Calculated properties

CaYCu4 in F-43m was studied in GGA-PBEsol, where its volume equals 16.5 Å³/atom.